Q: What does EAM (force field) give for TiWAl₂Co₂ (Imm2) (superlattice period 1 + 1) (remark: doubtful: it relaxed to a cell whose proportions differ from the given one's by over 8%)?
A: The G_Hill is 48.21 GPa, the Hill-averaged Young's modulus is 130.2 GPa and the Γ-point frequency of the computational cell's topmost phonon branch is 464.9 cm⁻¹.